Calculated properties

Q: What does r²SCAN+rVV10 give for the reaction Ta(NMe2)5 → Ta(NMe2)4* + NMe2* (dissociative adsorption) on clean w-ZnO(10-10) (surface supercell of 1.34 nm²) (remark: crowded by its periodic images)?
A: The d(Ta–O) at the TS (bond formed) is 2.06 Å, the d(N–Zn) at the TS (bond formed) is 1.95 Å, the R(Ta-N) in the transition-state geometry, bond broken is 3.11 Å and the lower bound on the imaginary frequency of the transition state is 52 cm⁻¹.